Computed values

With r2SCAN+D3(BJ)-ATM, we obtain for the point defect Te_i⁰ in Zn6S3Se2Te in Cm (vs. pure elements, 36 atoms/cell) an energy of formation of 3.36 eV.
With DFT-HSE06, we obtain for the point defect Va_O⁰ (5-fold site) in NaBa2Ta3O9 in P-3m1 (vs. pure elements, 30 atoms/cell) (remark: doubtful: it includes the strain energy of another functional's geometry) an energy of formation of 6.79 eV.
With DFT (LDA), we obtain for a neutral In-on-As antisite in InAlAsSb in Pmmn (32-atom cell, from the pure elements) (remark: doubtful: it includes the strain energy of another functional's geometry) an energy of formation of 0.04 eV.
With DFT-PBEsol, we obtain for the point defect Va_Sc⁰ in YScTe in P4/nmm (vs. pure elements, 24 atoms/cell) an energy of formation of 0.47 eV.
Calculations on a neutral Te interstitial in CdHgZn3Te5 in P1 (30-atom cell, from the pure elements) with DFT (LDA) (remark: doubtful: it includes the strain energy of another functional's geometry) yield an energy of formation of 1.66 eV.
Calculations on the point defect Sb_In⁰ (site 3 of 4) in In4Al4As5Sb3 in Cm (vs. pure elements, 32 atoms/cell) with vdW-DF-C09 (remark: doubtful: it includes the strain energy of another functional's geometry) yield an energy of formation of 1.60 eV.
With rMS-RPBEl, we obtain for a neutral C-on-B antisite in YRhBC in P4/nmm (32-atom cell, from the pure elements) (remark: doubtful: it includes the strain energy of another functional's geometry) an energy of formation of 0.84 eV.
Calculations on a neutral Si-on-Co antisite in FeCoHfSi2 in I-4m2 (25-atom cell, from the pure elements) with DFT (LDA) (remark: doubtful: it includes the strain energy of another functional's geometry) yield an energy of formation of 1.67 eV.
With DFT (LDA), we obtain for the point defect Va_Na⁰ (site 2 of 2) in Na2LiTlCl6 in R3 (vs. pure elements, 40 atoms/cell) (remark: doubtful: it includes the strain energy of another functional's geometry) an energy of formation of 5.18 eV.
Calculations on a neutral Ge vacancy (next to 3 Au) in Ba4Au5Ge3 in Cm (36-atom cell, from the pure elements) with optB88-vdW (remark: doubtful: it includes the strain energy of another functional's geometry) yield an energy of formation of 1.47 eV.
With DFT-HSE06, we obtain for a neutral Zn-on-Cr antisite in Zn2Cr3AlSe8 in R-3m (28-atom cell, from the pure elements) (remark: doubtful: it includes the strain energy of another functional's geometry) an energy of formation of 2.06 eV.
With BEEF-vdW, we obtain for the point defect Si_Zn⁰ in LaZnAl2Si in I4mm (vs. pure elements, 25 atoms/cell) (remark: doubtful: it includes the strain energy of another functional's geometry) an energy of formation of 0.14 eV.
With PET-MAD-S 1.6 (machine-learned potential), we obtain for a neutral Ca vacancy in Ca2Pd4Ga3Sb in P-4m2 (30-atom cell, from the pure elements) an energy of formation of 3.44 eV.
With rVV10, we obtain for the point defect Mn_Sr⁰ in SrB2MnO6 in R-3 (vs. pure elements, 40 atoms/cell) (remark: doubtful: it includes the strain energy of another functional's geometry) an energy of formation of 4.82 eV.
With DFT-PBEsol, we obtain for the point defect Nb_As⁰ in TiNb2As in P1 (vs. pure elements, 32 atoms/cell) (remark: doubtful: it relaxed to a cell whose proportions differ from the given one's by over 8%) an energy of formation of 3.73 eV.
With PET-OMat-S (machine-learned potential), we obtain for a neutral Ba vacancy in Ba3Co4Ge4 in I-43m (33-atom cell, from the pure elements) an energy of formation of 1.57 eV.
With DFT-PBEsol, we obtain for a neutral Zn vacancy (site 1 of 5) in CdHgZn5Te7 in R3m (42-atom cell, from the pure elements) an energy of formation of 2.18 eV.
Calculations on the point defect Va_Ge⁰ (site 1 of 2) in SnGe3Se8 in C2 (vs. pure elements, 36 atoms/cell) with DFT-r2SCAN yield an energy of formation of 2.87 eV.
With DFT-r2SCAN, we obtain for the point defect Va_Al⁰ (site 1 of 7) in Co3Ni4Al7 in Pm (vs. pure elements, 28 atoms/cell) an energy of formation of 3.02 eV.
Calculations on the point defect Va_Se⁰ (site 3 of 7) in TaW3SSe7 in Cm (vs. pure elements, 24 atoms/cell) with r2SCAN+D3(BJ) yield an energy of formation of 2.64 eV.
Calculations on the point defect S_Sn⁰ (site 1 of 3) in Pb2Sn3HgS6 in P1 (vs. pure elements, 36 atoms/cell) with vdW-DF-cx (remark: doubtful: it includes the strain energy of another functional's geometry) yield an energy of formation of 1.74 eV.
Calculations on the point defect Te_Hg⁰ in HgZn2Te3 in Cm (vs. pure elements, 30 atoms/cell) with DFT (LDA) (remark: doubtful: it includes the strain energy of another functional's geometry) yield an energy of formation of 1.66 eV.
Calculations on a neutral Ga vacancy (site 2 of 3) in Ga5AlP4Sb2 in Pmm2 (48-atom cell, from the pure elements) with r2SCAN+D3(BJ) (remark: doubtful: it includes the strain energy of another functional's geometry) yield an energy of formation of 2.93 eV.
With MS0, we obtain for the point defect Va_Au⁰ in BaAu2AgGa in I-4m2 (vs. pure elements, 25 atoms/cell) (remark: doubtful: it includes the strain energy of another functional's geometry) an energy of formation of 0.75 eV.